According to r²SCAN, vanadium substituting for Si in beta-silicon nitride [P6₃/m] (charge state +1) has a V–N distance to the 3 nearest N neighbors of 1.80 Å, a V–N bond-stretching force constant (3 nearest N neighbours) of 20.3 eV/Å², a 4th shortest V–N interatomic distance of 1.81 Å and a bond-stretching force constant k between V and its 4th closest N atom of 18.8 eV/Å².